Simulation summary

Calculations on RuTaO4 [C2/m] with r2SCAN meta-GGA yield a ΔHf of -2.1 eV/atom.

With r2SCAN meta-GGA, we obtain for Dy3YSe6 (dysprosium yttrium selenide) [R3, rhombohedral] a ΔHf of -2.2 eV/atom.